scalar-relativistic r2SCAN run on pair of neutral Ti and I atoms in vacuum, most stable electronic state found finished: highest occupied orbital energy (0.25 Å apart) = -3.39 eV, highest occupied orbital energy (0.3 Å apart) = -5.55 eV, highest occupied orbital energy (0.35 Å apart) = -5.19 eV, highest occupied orbital energy (0.4 Å apart) = -5.15 eV, highest occupied orbital energy (0.45 Å apart) = -5.44 eV, highest occupied orbital energy (0.5 Å apart) = -4.64 eV
LAK on r2SCAN geometries run on amorphous oxide with a metal composition of In:Ga:Zn = 3:1:2, Zn atom (neighbours O at 1.88, 1.98 and 2.04 Å; nearest metal In at 2.95 Å; 2.06 Å from the defect) at an O vacancy (charge +1; the missing O was bonded to 1 In, 1 Ga and 2 Zn; nearest metals Ga at 2.0 Å, Zn at 2.1 Å, Zn at 2.3 Å, In at 2.6 Å and Ga at 3.3 Å) (remark: not checked against measurements; a learned potential made the glass; the isotropic part lacks core polarization; this form is never the stable one in HSE06) finished: isotropic ⁶⁷Zn hyperfine coupling = 169 MHz, principal ⁶⁷Zn hyperfine value (smallest in size) = 160 MHz, principal ⁶⁷Zn hyperfine value (middle in size) = 163 MHz, principal ⁶⁷Zn hyperfine value (largest in size) = 184 MHz
ωB97X-D3(BJ) run on gaseous InH2(OSiMe3), name: dihydrido(trimethylsiloxo)indium finished: zero-point energy = 3.476 eV
rev-vdW-DF2 run on reaction 1/2 [Cu(iPr-amd)]2(g) → Cu(s) + 4/3 CH3CCH(g) + C2H2(g) + 2 HCN(g) + 23/6 H2(g), iPr-amd: N,N'-diisopropylacetamidinate (remark: this method missed its lab check, putting depositions too far uphill) finished: electronic reaction energy = 9.99 eV, reaction free energy with each gas at 1 bar (200 °C) = 3.26 eV, reaction free energy with each gas at 1 bar (300 °C) = 2.11 eV, reaction free energy with each gas at 1 bar (400 °C) = 0.96 eV
RPBE//rev-vdW-DF2 run on the reaction BH3* → BH2* + H* on Mo(110) precovered with 10.7 O per nm², 1.12 nm² cell (remark: not checked against measurements; the layer rearranges into a higher form than its reference, and a lower one may exist; the layer rearranges into a lower form than its reference; the layer has a lower arrangement that the search missed) finished: reaction energy (each species adsorbed separately) = -0.28 eV
PBEsol run on t-HfO₂:Er (P42/nmc) with 6.25% Er on the cation sublattice and 1.56% charge-compensating V_O on the O sublattice, Hf₃₀Er₂O₆₃ SQS supercell, one configuration, matched to the polar phase's (111) plane at 0% biaxial strain, own lowest-energy orientation (remark: not checked against measurements; the tetragonal cell is distorted, and is tetragonal only on average) finished: mean optical permittivity = 5.10
rev-vdW-DF2 run on hydroxylated alpha-Al₂O₃ (0001) carrying 15.3 × 10¹⁴ bridging OH/cm², band of the Mo-O stretch of O bonded to Al and Mo (one mode per cell) at the reacting site before the step O-MoF5* + H2O → O-MoF4(OH)* + HF (earlier: MoF6 binds at O-H and loses F as HF), cell area 1.4 nm² (remark: not checked against measurements) finished: infrared intensity (per cell, field normal to the surface) = 140 km/mol
B2GP-PLYP-D3(BJ)//ωB97X-D3(BJ) run on gas-phase dissociative ionization e⁻ + P(OEt)2 → P(OEt) + OEt⁺ (rearranged) + 2 e⁻ (remark: not checked against measurements) finished: thermochemical threshold energy at 0 K = 9.83 eV
r2SCAN on r2SCAN+rVV10 geometries run on bare NiAl(110), surface Al atom (bonded to 6 Ni and 3 Al, and to O and C of the adsorbate; 0.1 Å above the adsorbate-free surface's top heavy atom; one of 2 alike) beside intact adsorbed Mo(CO)6, coverage 1.08 per nm² (remark: at best metastable, as a reacted form is lower) finished: Bader charge of Al (ground state) = 1.83 e, Bader charge of Al (with the core hole, counting its charge) = 0.47 e
r2SCAN run on amorphous oxide with a metal composition of In:Ga:Zn = 1:3:6, Zn atom (bonded to 4 O; 2.96 Å from the defect) at interstitial H (charge -1; as a hydroxyl; nearest metals Ga at 2.4 Å, Zn at 2.6 Å, In at 2.7 Å, In at 2.7 Å and Zn at 3.0 Å) (remark: such values missed their lab check; a learned potential made the glass; metals trap two of the electrons, and in HSE06 such forms are almost never as stable as charge +1) finished: quadrupole coupling C_Q of ⁶⁷Zn = -21.6 MHz, field-gradient asymmetry η = 0.80
r2SCAN run on substitutional N at the O site in a-InGaZnO with In:Ga:Zn = 2:3:1, O site originally coordinated by two Ga (1.87, 2.04 Å) and two In (2.26, 2.41 Å), Fermi level at the CBM, relative to ½N₂ and ½O₂ (remark: a learned potential made the glass; not checked against measurements, and a related check on crystals missed; one site in one model; may include the glass's own relaxation) finished: formation energy (charge +1) = 5.94 eV, formation energy (charge -1) = 3.82 eV
HSE06 run on monoclinic hafnia (P2₁/c, #14), point defect S_O, O site with Hf coordination number 3 and average bond distance 2.08 Å, supercell moment 0 μB for charge 0, 1 μB for charge -1 (remark: the host also self-traps holes; such energies were too low in their lab check) finished: vertical emission energy if radiative (hole capture at charge -1) = 4.72 eV
DD-r2SCAN run on zinc-blende AlAs (F-43m), vacancy of As, in its lowest form at each charge (remark: not checked against measurements) finished: relaxation volume (charge +1, Fermi level at the valence band top) = -11.0 Å³, relaxation volume (charge +1, Fermi level at the conduction band bottom) = -13.9 Å³, slope of the formation energy with tensile biaxial strain in the (001) plane (charge +1, Fermi level at the valence band top) = 56 meV/%, slope of the formation energy with tensile strain under uniaxial stress along [110] (charge +1, Fermi level at the valence band top) = 28 meV/%
r2SCAN+rVV10 run on t-HfO₂:Ba (P42/nmc) with 6.25% Ba on the cation sublattice and 3.12% charge-compensating V_O on the O sublattice, Hf₃₀Ba₂O₆₂ SQS supercell, one configuration, matched to the polar phase's (001) plane at +2% biaxial strain, own lowest-energy orientation (remark: this method missed its lab check; the tetragonal cell is distorted, and is tetragonal only on average) finished: mean static permittivity (at fixed strain) = 27.6, static permittivity normal to the film (at fixed strain, with its fourfold axis in the film's plane) = 31.9, lowest principal static permittivity (at fixed strain) = 21.6, middle principal static permittivity (at fixed strain) = 28.7, highest principal static permittivity (at fixed strain) = 32.4
DD-r2SCAN run on alpha-quartz SiO2 (P3221), Sb on Si's site, net spin 1 μB at charge 0 and 0 μB at charge -1, in a metastable form at charge 0 (remark: such values missed their lab check) finished: relaxation energy (charge 0, from the geometry of charge -1) = 1.49 eV, Huang Rhys factor (charge 0, from the geometry of charge -1) = 54, effective phonon energy (charge 0, along the 0/-1 configuration coordinate) = 23 meV, relaxation energy (charge -1, from the geometry of charge 0) = 1.70 eV, Huang Rhys factor (charge -1, from the geometry of charge 0) = 51, effective phonon energy (charge -1, along the 0/-1 configuration coordinate) = 28 meV
r2SCAN-D4/SMD//B3LYP-D4 run on reaction SiF(NHSiH₃)₃ + NH₂OH → SiF(ONH₂)(NHSiH₃)₂ + SiH₃(NH₂) in aqueous solution, un-ionized molecules at 1 M in pure water, without explicit solvation (remark: checked against only a few measurements) finished: Gibbs energy of reaction at 25 °C = -23.8 kJ/mol